Computed values

## amorphous-phase InGaZnO₄, In atom (neighbours O at 2.09, 2.12, 2.13, 2.18 and 2.27 Å; nearest metal Ga at 3.06 Å; 4.82 Å from the defect) at an O vacancy (charge +1; the missing O was bonded to 3 In and 1 Zn; nearest metals In at 1.8 Å, Zn at 1.9 Å, In at 2.5 Å, In at 2.6 Å and Ga at 3.5 Å)
LAK on r2SCAN geometries results
remark: a learned potential made the glass; this form is never the stable one in HSE06
l = 0 component of the spin population in the atom's PAW augmentation sphere: 0.001 electrons
p spin population ρp inside the atom's PAW sphere: 0.001 electrons
d contribution to the atomic spin moment inside the PAW sphere: 0.001 electrons